GFN1-xTB (tight binding) predicts that gamma-AgI has a GH of 9.37 GPa, a VRH Young's modulus of 26.16 GPa, an elastic modulus C11 of 49.88 GPa, an elastic modulus C12 of 37.88 GPa, an elastic modulus C44 of 12.63 GPa and a highest Γ-point phonon frequency of the simulation cell of 148.9 cm⁻¹. Measurements on AgI (wurtzite, P63mc) find a shear modulus of 4.39 GPa (298 K, Hill average of measured single-crystal constants, ultrasonic pulse). Measurements on AgI (β, P63mc) find a Young's modulus of 12 GPa. PBE+D3(BJ) predicts that monoclinic Hf₂P₃I₃ (space group Pm) has a mean spacing of neighbouring layers of 9.062 Å. DFT (PBEsol) predicts that a sheet of In6TeSe3S2 (remark: doubtful) has an ionization potential (IP) of 6.13 eV. DFT (PBE) gives a (110) slab of zinc-blende HgTe (11.8 Å film) an ionization potential (IP) of 4.92 eV. Experimentally, HgTe (F-43m) has an ionisation energy of 5.5 eV (photoelectric threshold). DFT (PBEsol) gives ZrTi3SO7 (space group Cm) a volume of 13.0 Å³ per atom. DFT (PBE) predicts that the (11-20) surface of InScO3 (space group R3c) (10.9 Å film) has an ionization potential (IP) of 6.56 eV. MACE-MPA-0 (machine-learned potential) predicts that monoclinic Cd₂MgZn₃O₆ (space group Cm) has a B0 of 107 GPa. rSCAN predicts that a N substitutional on O (site 3 of 3) in tetragonal Hf₂Zr₃O₁₀ (space group I4/mmm) (10% N) has a maximum local spin moment of 0.467 μ_B. DFT (r2SCAN) predicts that hexagonal LiBiBa₆N₂ (space group P6̄m2) has a theoretical energy gap of 0.00 eV. DFT (PBE) gives a (110) slab of cubic BP (20.9 Å film) a surface energy of 1.98 J/m². DFT (PBEsol) gives a (112̄0) slab of 15R-ZnS (5.7 Å film) a conduction band minimum below the vacuum level of 3.48 eV. As measured, ZnS (phase not stated) has an electron affinity of 3.9 eV (300 K). r²SCAN0 predicts that a neutral O interstitial in InAlO3 (space group P63/mmc) (30-atom cell) has a theoretical widest gap in the density of states around EF of 5.376 eV and a theoretical energy separation between the highest filled and lowest empty states of 5.376 eV.